DFT results

## AuPbBi [P4/nmm]
r2SCAN results
formation enthalpy: -0.03 eV/atom

## Rh3InPbSe2 [R-3m]
r2SCAN results
formation enthalpy: -0.45 eV/atom

## Cs2Pt3Se4 [Fmmm]
r2SCAN+rVV10 results
formation enthalpy: -0.81 eV/atom

## CuZn2GaTe4 [I-42m]
r2SCAN results
formation enthalpy: -0.45 eV/atom

## WSb2O6 [Fmm2]
r2SCAN+D4 results
formation enthalpy: -1.85 eV/atom

## Pa2Ru3Ga [P63/mmc]
r2SCAN results
formation enthalpy: -0.52 eV/atom

## Ba2ZrSi2O8 [Immm]
r2SCAN results
formation enthalpy: -3.28 eV/atom

## Th3Si4 [P-4m2]
r2SCAN results
formation enthalpy: -0.66 eV/atom

## NdOs2Ir2B4 [P-4]
r2SCAN+rVV10 results
formation enthalpy: -0.52 eV/atom

## CaTi4CN4 [R-3m]
r2SCAN results
formation enthalpy: -1.64 eV/atom

## SrCaRh4 [F-43m]
r2SCAN results
formation enthalpy: -0.34 eV/atom

## Al3PS3 [Pmm2]
optB86b-vdW results
formation enthalpy: -0.99 eV/atom

## Sr2Tl3In3 [P-6m2]
r2SCAN results
formation enthalpy: -0.37 eV/atom

## Tc2Ir7C [P3m1]
r2SCAN results
formation enthalpy: -0.03 eV/atom

## ZrTi2Hg [P42/mmc]
PBEsol results
formation enthalpy: -0.17 eV/atom

## NaW2O6F [Cc]
r2SCAN results
formation enthalpy: -2.32 eV/atom

## La3Sn [Pm-3m]
r2SCAN+rVV10 results
formation enthalpy: -0.58 eV/atom

## potassium tritelluride (K2Te3) [C2/c]
r2SCAN results
formation enthalpy: -0.87 eV/atom

## SrPd5 [P6/mmm]
r2SCAN results
formation enthalpy: -0.38 eV/atom

## HgHfS3 [C2/m]
r2SCAN+rVV10 results
formation enthalpy: -1.04 eV/atom

## Na3NbO4 [I-43m]
r2SCAN results
formation enthalpy: -2.27 eV/atom

## CsNbSeBr4 [C2]
r2SCAN results
formation enthalpy: -1.32 eV/atom

## YNbCo4B4 [P4/mmm]
r2SCAN results
formation enthalpy: -0.47 eV/atom

## Bi2CdTiO6 [R3]
HSE06 results
formation enthalpy: -1.72 eV/atom